| compound | case | theory | remark | result |
|---|---|---|---|---|
| a free-standing (10-10) film of 2 cation layers cut from wurtzite (P63mc) GaN | bare | HSE06 on r²SCAN+rVV10 geometries | not checked against measurements; the film left that phase as it relaxed, and what it became depends on the search | excess energy per surface area (mean of both faces, relative to the crystal) 1.521 J/m²; energy relative to the bulk wurtzite (P63mc) phase 784.4 meV per cation; magnitude of the difference between its faces' vacuum levels 0.00 eV |
| gaseous InF3(SMe2) | name: (dimethyl sulfide)trifluoroindium | binary-encounter-Bethe (BEB) theory on Hartree-Fock orbitals with an ωB97M-V threshold | not checked against measurements | total electron-impact ionization cross section at 100 eV 14.1 Å²; total electron-impact ionization cross section at 200 eV 12.3 Å²; total electron-impact ionization cross section at 500 eV 7.84 Å²; total electron-impact ionization cross section at 1000 eV 4.93 Å² |
| RhF2 adsorbed on Al/Rh-terminated RhAl(110) | - | RPBE//rev-vdW-DF2 | the same calculation in rev-vdW-DF2 missed its lab check | formation energy (against Rh(s), HF(g) and H2(g)) 0.06 eV |
| gas-phase dissociative ionization e⁻ + ZnCl(hmds) → ZnCl + hmds⁺ (rearranged) + 2 e⁻ | hmds: bis(trimethylsilyl)amido | B2GP-PLYP-D3(BJ)//ωB97X-D3(BJ) | not checked against measurements | thermochemical threshold energy at 0 K 9.58 eV |
| SnO2:W (P42/mnm, 3.12% of Sn sites, [W] = 8.6×10²⁰ cm⁻³) | periodic array of neutral dopants, at the undoped r2SCAN lattice, no spin-orbit coupling | LAK on r²SCAN geometries | not checked against measurements | shift of the valence band edge on doping (aligned at the host's cores) -0.034 eV; spectral weight kept by the valence band edge 98 %; share of the valence band edge on W 0.0 %; spin splitting of the valence band edge (minority minus majority) -0.001 eV; shift of the conduction band edge on doping (aligned at the host's cores) 0.048 eV; spectral weight kept by the conduction band edge 96 % |
| Sc-substituted wurtzite GaN (45.8% cation-site substitution) | stress-free, one quasi-random Ga26Sc22N48 cell, uniform polarization reversal through the layered hexagonal structure | DFT (PBEsol) | the same calculation in r2SCAN+rVV10 missed its lab check; real films switch at far lower fields | intrinsic coercive field from the path's steepest slope (forward) 9.5 MV/cm; intrinsic coercive field from the path's steepest slope (backward) 9.6 MV/cm |
| gaseous GaMe(NH3)⁺ | doublet, cation of: ammine(methyl)gallium | ωB97X-D3(BJ) | - | zero-point energy 2.012 eV |
| gas-phase reaction WCl2(NH2)4 → WCl2(NH2)3 + NH2 | - | r²SCAN-D4//PBE0-D3(BJ) | not checked against measurements | bond dissociation enthalpy at 298 K 201.2 kJ/mol |